## beta-silicon nitride, B substituting for Si next to a N vacancy (BSi–VN), charge +2, on the N site with 3 Si at 1.73 Å, atom: N with 1 B at 1.47 Å and 2 Si at 1.76 Å, 1.5 Å from the defect
r2SCAN ΔSCF results
remark: such values missed their lab check
N 1s BE shift referenced to the same crystallographic site in the pristine host: 1.09 eV
N 1s core-level binding energy shift relative to the average over N sites in the perfect crystal: 1.19 eV
initial-state component of the nitrogen 1s XPS chemical shift, referenced to the same crystallographic site in the defect-free host: 1.14 eV
final-state contribution to the N 1s core-level shift relative to the same site in the perfect crystal: -0.05 eV

## α-cristobalite SiO2(101) with 4.9 single silanols per nm², N atom (in C7H12NZr; bonded to 2 C and Zr) of the adsorbed product of the step O-Zr(C5H5)(NMe2)2* → O-ZrH(C5H5)(NMe2)* + MeN=CH2 (earlier: ZrCp(NMe2)3 binds at O-H and loses NMe2 as HNMe2), coverage 0.61 per nm²
HSE06 ΔSCF on r2SCAN+rVV10 geometries results
remark: not checked against measurements; the product may have lower forms
shift in N 1s binding energy from that of N bonded to 2 C and Zr in tris(dimethylamido)cyclopentadienylzirconium vapour: 0.68 eV